{"compound": "Al6As3P2Sb (010)", "space_group": "#8", "system": "12.1 Å film", "method": "PBE", "ionization potential (IP) [eV]": 5.25}
{"compound": "YScN2 (yttrium scandium nitride)", "space_group": "#123", "system": "(110) surface, 21.3 Å film", "method": "PBE", "average nearest-neighbor distance [Å]": 2.302, "slab thickness between the outermost nuclei [Å]": 19.03, "shortest interatomic distance d_min [Å]": 2.144}
{"compound": "WMoSe3S", "system": "sheet", "method": "HSE03", "calculated bandgap energy [eV]": 2.00}
{"compound": "rock-salt silver bromide (001)", "system": "11.7 Å film", "method": "LDA", "remark": "doubtful: it includes the strain energy of another functional's geometry", "surface energy γ [J m⁻²]": 0.32}
{"compound": "Al2GaIn2N6Sc", "space_group": "#8", "method": "r²SCAN0", "calculated bandgap energy [eV]": 3.50}
{"compound": "intermetallic LuCu5", "space_group": "#119", "system": "neutral antisite Lu on the Cu sublattice (LuCu) (6-fold site), under -2% of biaxial strain in the (001) plane, 24-atom cell", "method": "PBEsol", "average outward movement of the atoms coordinating the defect site [Å]": 0.099, "greatest distance moved by any host atom [Å]": 0.195}
{"compound": "O3SeZr2", "space_group": "#25", "method": "PBE", "a-axis lattice constant [Å]": 3.988, "b [Å]": 7.263, "unit cell dimension c [Å]": 7.587}
{"compound": "Co3NiSi8", "space_group": "Pm-3m", "system": "Cu substituting for Co, 1 in 6", "method": "PBEsol", "a-axis lattice constant [Å]": 5.342, "mean dopant-site bond length (CN = 8) [Å]": 2.378, "atomic volume change ΔΩ/Ω0 [%]": 1.323}